Calculated properties

According to r²SCAN, Gd2H2Sn (I4/mmm) has an interband ε2 (3 eV) of 15 and an interband ε2 (5 eV) of 6.8.
According to r²SCAN, MnMoP2Sr (I-4m2) has an interband ε2 (3 eV) of 8.8 and an interband ε2 (5 eV) of 7.4.
According to r²SCAN, Ba3Pd4In4 (I-43m) has an interband ε2 (0.5 eV) of 79, an interband ε2 (0.75 eV) of 53, an interband ε2 (1 eV) of 38, an interband ε2 (1.25 eV) of 19, an interband ε2 (1.5 eV) of 15 and an interband ε2 (2 eV) of 9.1.
According to r²SCAN, Ga4InZn2 (Immm) has an interband ε2 (0.5 eV) of 119, an interband ε2 (0.75 eV) of 82, an interband ε2 (1 eV) of 85, an interband ε2 (1.25 eV) of 75, an interband ε2 (1.5 eV) of 60 and an interband ε2 (2 eV) of 27.
According to r²SCAN, Cu2IrZn6 (P-3m1) has an interband ε2 (0.5 eV) of 32, an interband ε2 (0.75 eV) of 38, an interband ε2 (1 eV) of 24, an interband ε2 (1.25 eV) of 23, an interband ε2 (1.5 eV) of 29 and an interband ε2 (2 eV) of 21.
At the r²SCAN level, SrLaIr (P21/m) shows an interband ε2 (3 eV) of 9.8 and an interband ε2 (5 eV) of 7.3.
According to r²SCAN, Ge2Pd3Sc2 (C2/m) has an interband ε2 (3 eV) of 14 and an interband ε2 (5 eV) of 7.5.
At the r²SCAN level, Pt2Zn (P2/m) shows an interband ε2 (3 eV) of 11 and an interband ε2 (5 eV) of 5.9.
According to r2SCAN+rVV10, Y6WTe2 (P-62m) has an interband ε2 (3 eV) of 9.3 and an interband ε2 (5 eV) of 8.3.
At the r²SCAN level, In2Mg3Pd (Cmmm) shows an interband ε2 (3 eV) of 7.1 and an interband ε2 (5 eV) of 2.9.
At the r²SCAN level, Co3Fe2Ge (P-3m1) shows an interband ε2 (0.5 eV) of 15, an interband ε2 (0.75 eV) of 9.1, an interband ε2 (1 eV) of 12, an interband ε2 (1.25 eV) of 18, an interband ε2 (1.5 eV) of 23 and an interband ε2 (2 eV) of 21.
At the r²SCAN level, GePdSe (Pca21) shows an interband ε2 (0.5 eV) of 2.6, an interband ε2 (0.75 eV) of 9.6, an interband ε2 (1 eV) of 19, an interband ε2 (1.25 eV) of 19, an interband ε2 (1.5 eV) of 21 and an interband ε2 (2 eV) of 32.